Calculated properties

A vacancy of Hf next to interstitial H in monoclinic HfO2 [P21/c] (net spin 0 μB at charge +1 and 1 μB at charge 0, in a metastable form at charge 0) was studied in r²SCAN (remark: the carrier changes its orbital on the way; one vibration describes it poorly; the host also self-traps holes; such barriers missed their lab check, and real ones can be far lower), where its classical barrier for hole capture at charge state 0 (configuration-coordinate diagram) equals 0.19 eV.

F-43m CdTe containing 9.0×10²⁰ cm⁻³ of Sb_Te defects (6.25% of Te sites) (ordered neutral dopants, r2SCAN+rVV10 lattice parameters of the pristine host, spin-orbit coupling neglected) was studied in TASK on r2SCAN geometries (remark: not checked against measurements), where its E_VBM − E_F equals 0.145 eV and its energy difference between the conduction band edge and the Fermi level (E_c − E_F) equals 1.984 eV.

Within TASK on r2SCAN geometries, heavily zinc-doped AlP (F-43m, 1.5×10²¹ dopant atoms/cm³ on 6.25% of the aluminum sites) (periodic charge-neutral doping, pristine r2SCAN lattice constants, SOC not included) (remark: the same calculation in HSE06 missed its lab check) is found to have a theoretical E_g(charged) − E_g(neutral) for the undoped host with as many holes in jellium of 0.060 eV, a Drude effective mass of the pure host with as many valence-band holes on a homogeneous negative background of 0.658 m0 and a ħω_p (unscreened, undoped host with jellium background, equal hole density) of 1.78 eV.

Tc on Ti's site in rutile TiO2 [P42/mnm] (charge -2, spin 3/2, about Cs symmetry, nucleus: Tc with 6 O at 1.97 to 2.06 Å, part of the defect and with the most spin) was studied in PBEsol on HSE06 geometries (remark: not checked against measurements; this charge is never the stable one), where its ⁹⁹Tc quadrupole coupling χ = eQV_zz/h equals -10.6 MHz.

Cl on O's site next to a vacancy of Zr in monoclinic ZrO2 [P21/c] (charge -1, at a 3-fold site of O, C1 symmetry, atom: the defect's Cl, with 1 O and 2 Zr as neighbours) was studied in PBEsol at r2SCAN's lattice, where its highest single-atom vibrational wavenumber with all other atoms frozen equals 425 cm^-1.

Within ωB97M-V/C-PCM//B3LYP-D4, the aqueous cleavage of the Sc-N bond of Sc(OH)2(H2O)-NHSc(OH)2(H2O) (a cluster model of ScN) by HF2⁻ (3 further explicit waters, etchant at 1 mol/L, a path on which the metal first binds the new group) (remark: this method missed its lab check; includes the metal's uptake of water; the metal may hold too few waters; forms with a further bridge, which can be much lower, were left out) is found to have a Gibbs free energy change from the separated reactants to the product complex at 25 °C of -230.2 kJ mol⁻¹.

An O atom (bonded to 1 H at 1.03 Å and 3 Ga at 1.92 to 2.17 Å; bonded to the added H; 5.6 Å into the β-Ga2O3 from the interface) at an O vacancy with added 2 H (charge +4; 2.5 Å into the β-Ga2O3 from the interface) in a stack of a-Al₂O₃ on (-201)-oriented β-Ga₂O₃ was studied in PBEsol ΔSCF on HSE06 geometries (remark: atoms' shifts narrowly missed their lab check; one small model of the interface; the glass has partly ordered; includes a wider rearrangement of the stack; atoms move off their sites; the passivant doesn't stay bonded at the defect), where its O 1s BE shift vs. the same atom without the defect equals 2.40 eV, its O 1s binding-energy shift excluding final-state screening, vs. the same atom with no defect equals 2.23 eV and its contribution of final-state screening to the oxygen 1s XPS shift compared with the same atom without the defect equals 0.17 eV.

Within HSE, In interstitial near the amorphous Al₂O₃/amorphous InGa₃Zn₂O₈ interface (depth 1.7 Å in amorphous InGa₃Zn₂O₈ measured from interface 1, bonds to 5 O in the +3 charge state and to 3 O and 1 Zn in the +1 state) (remark: one site in one model; a metastable level; the glass itself may hold the carrier; includes a wider rearrangement of the stack; not converged with the cell's size; this method missed its lab check; includes rebonding) is found to have an energy of the vertical +2 → +1 charge transition level measured from the valence band edge of amorphous InGa₃Zn₂O₈ of 3.29 eV, a relaxation energy after the vertical transition from charge +2 to +1 of 1.08 eV, an energy of the vertical +1 → +2 charge transition level measured from the valence band edge of amorphous InGa₃Zn₂O₈ of 1.11 eV, a relaxation energy after the vertical transition from charge +1 to +2 of 1.10 eV and a total mass-weighted displacement, +2/+1 of 6.0 amu^½ Å.

Within HSE06 ΔSCF on r2SCAN geometries, a Ga atom (neighbours O at 1.82, 1.85, 1.86 and 1.87 Å; nearest metal Zn at 2.94 Å) in amorphous InGaZnO_x (In/Ga/Zn molar ratio 5/1/6) (quenched structure 7, no defects) (remark: not checked against measurements; a learned potential made the glass) is found to have a Ga 2p XPS binding energy shift vs. the mean over Ga atoms in the defect-free film of -0.09 eV.

Within HSE, Ge_Zn in MgZn₇Se₈ [F-43m] (ordered compound, not a random alloy, Wyckoff site 4b, 4 × Se at d_avg = 2.47 Å) is found to have a zero-phonon line energy E_ZPL for capture of a hole by the defect with charge 0 of 1.34 eV, a Franck–Condon shift for hole capture at charge 0 of 0.43 eV, a ⟨ħω⟩ (h⁺ capture, initial q = 0) of 21 meV, a lower bound on the Huang–Rhys factor S for hole capture in charge state 0 of 21.0, a classical hole capture barrier (q = 0) of 0.48 eV and an E_em (radiative h⁺ capture, initial charge 0) of 0.91 eV.

An O atom (bonded to 1 Ga and 2 Zn; 3.31 Å from the defect) at an O vacancy (charge 0; the missing O was bonded to 3 Ga and 1 Zn; nearest metals Ga at 1.4 Å, Ga at 1.8 Å, Ga at 2.4 Å, Zn at 2.5 Å and Ga at 3.7 Å) in amorphous InGaZnO_x (In/Ga/Zn molar ratio 1/4/1) was studied in r²SCAN (remark: not checked against measurements; a learned potential made the glass; with the core hole its sign may differ), where its initial-state O 1s core-level binding energy shift relative to the O average in the defect-free film equals -0.84 eV and its initial-state contribution to the O 1s binding energy shift, referenced to the same atom with no defect present equals 0.00 eV.

Within RPBE at r2SCAN's lattice, P on N's site next to interstitial Ga in wurtzite GaN [P63mc] (charge +1, C1 symmetry) is found to have an interatomic distance d_P–Ga from the defect P, averaged over 5 adjacent Ga atoms of 2.281 Å.

Within transition-state theory on RPBE-D3(0) on r2SCAN+rVV10 geometries, one F atom on free-standing graphene with a divacancy rebuilt as three pentagons and three heptagons (remark: not checked against measurements; bonds of the sheet break open; the atom probably desorbs more easily than it passes; rough, by a factor of ten or more; no tunnelling) is found to have a decadic logarithm of the rate coefficient in s⁻¹ for surmounting the through-sheet barrier from the landing site at 25 °C of -70.7 and a decadic logarithm of the rate coefficient in s⁻¹ for surmounting the through-sheet barrier from the landing site at 400 °C of -24.4.

Within LAK ΔSCF on r2SCAN geometries, an O atom (neighbours Ga at 1.79 Å (which has 4 O), Ga at 1.81 Å (5 O), Zn at 2.03 Å (4 O)) in gallium zinc oxide (amorphous, 1 Ga per 1 Zn) (quenched structure 3, no defects) (remark: not checked against measurements; a learned potential made the glass) is found to have an O 1s XPS binding energy shift vs. the mean over O atoms in the defect-free film of -0.69 eV.

An In atom (bonded to 6 O; to 5 O without the defect; 2.63 Å from the defect) at interstitial H (charge +1; as a hydroxyl; nearest metals In at 2.6 Å, In at 2.6 Å, In at 2.6 Å, In at 2.7 Å and Zn at 2.8 Å) in indium zinc oxide (amorphous, 2 In per 1 Zn) was studied in LAK on r2SCAN geometries (remark: such values missed their lab check, which had only other elements; a learned potential made the glass; includes a lasting rearrangement of the glass), where its C_Q(¹¹⁵In) equals 111 MHz.

One impact of a neutral 25 eV Ar atom on α-quartz SiO₂(0001) (9.7 geminal silanols per nm²) with 9.7 OH per nm² replaced by Cl (normal incidence aimed 1.93 Å from Cl and 0.54 Å from O, these being 0.7 Å above and 1.4 Å below the top respectively, slab at 0 K, at F_max on the projectile) was studied in RPBE on r2SCAN geometries (remark: not checked against measurements; one trajectory, not a mean), where its PE vs. resting slab + distant projectile equals 11.61 eV.

a regular interfacial Si-N bond at polar 4H-SiC faces covered by nitrided SiO₂ (1.2 Å into the 4H-SiC from interface 2, the C face, (000-1), of 4H-SiC against nitrided SiO2, total charge 0, reaction: Si-N + H2 → Si-H + H-N) was studied in r²SCAN (remark: one path at one site in one model; only H's modes are counted; not checked against measurements), where its zero-point energy correction to the forward activation energy, with hydrogen equals 0.039 eV, its zero-point energy of the transition state minus that of the reactant state, with deuterium equals 0.027 eV, its zero-point energy correction to the reverse barrier for hydrogen equals -0.157 eV, its ΔZPE of the reverse barrier with deuterium equals -0.111 eV, its ZPE(final state) − ZPE(initial state), H isotope equals 0.195 eV and its reaction-energy shift from zero-point motion for ²H equals 0.138 eV.

Within r²SCAN, GaAs (F-43m) with Zr on 3.12% of the Ga sites (6.9×10²⁰ cm⁻³) (periodic array of neutral dopants, at the undoped r2SCAN lattice, no spin-orbit coupling) (remark: not checked against measurements) is found to have a conduction band energy at the L point with respect to the CBM in the pristine host of 0.409 eV and a doping shift ΔE_L − ΔE_c of the CB valley at L relative to the band edge of -0.006 eV.

O interstitial in amorphous In-Zn-O (In:Zn = 1:3) (where, in charge state 0, a peroxide bond joins an O lying 1.98 and 2.00 Å from two Zn atoms to an O lying 1.99 Å from Zn and 2.14 Å from In) was studied in r²SCAN (remark: a learned potential made the glass; not checked against measurements, and a related check on crystals missed; a single hole may be bound too weakly; one site in one model; includes a lasting rearrangement of the glass), where its effective correlation energy U equals -0.45 eV.

the reaction Si2H6* → SiH3SiH2* + H* on Si-terminated MnP-type RhSi(011) (axes b < a < c) precovered with 4.4 PF3 per nm² (1.58 nm² surface supercell) was studied in RPBE//rev-vdW-DF2 (remark: an adsorbed state may be short-lived; the reactant is unbound in this method, so this means little), where its activation barrier relative to the adsorbed reactant equals 0.83 eV.

an individual ruthenium adatom on the surface of monolayer 1T-PtS₂ was studied in r2SCAN+rVV10 (remark: this method missed its lab check on metal adatoms; a lower site may have been missed; the adatom is metastable, as it's lower once it enters or rearranges the surface; functionals disagree on its spin), where its energy change on adsorbing an isolated atom on the surface (negative if bound) equals -3.292 eV.

Within GGA-PBEsol, a single Sn adatom on Si(111), with one CH3 on each top Si atom (unreacted with the surface) (remark: the same calculation in r2SCAN+rVV10 missed its lab check; the program warned about an electronic state) is found to have a binding energy relative to the free atom (positive = bound) of 0.36 eV.

Brᵢ in Ru₂Al₃ [I4/mmm] (p(HBr) = p(H₂) = 1 bar, assuming no compound formation) was studied in r²SCAN (remark: not checked against measurements; the small cell strains the interstitial, raising its energy), where its log₁₀ c_eq (dissolved Br atoms per host atom, T = 100 °C) equals -98.5, its log₁₀ c_eq (dissolved Br atoms per host atom, T = 400 °C) equals -57.3 and its log₁₀ c_eq (dissolved Br atoms per host atom, T = 800 °C) equals -38.1.

The etch step (*Ge)SiH2Cl + H2O(g) → *GeH + SiH2Cl(OH)(g) (H2O breaking the last Si-Ge back bond) on Ge(111) surface with each topmost Ge atom bonded to one H atom (1.25 nm² supercell) was studied in r2SCAN+rVV10, where its d(Ge–H) of the new bond in the product equals 1.54 Å.